DFT results

Y2BC3 (Imm2) by r2SCAN+SOC (remark: doubtful: it includes the strain energy of another functional's geometry) → E_mix (ref. YB2 and YC2, both P6/mmm) 273.2 meV atom⁻¹